First-principles data

| compound | system | method | remark | ΔE$_{seg}$ from a substitutional site in bulk CuAl$_2$ (negative = attractive) [eV] |
|---|---|---|---|---|
| Mn substituting for Al at the metastable form of the Σ5 (310)[001] symmetric tilt grain boundary in θ-CuAl2 | substituting for Al 3.0 Å from the boundary plane, one solute atom per 0.91 nm² | r2SCAN | not checked against measurements | -0.35 |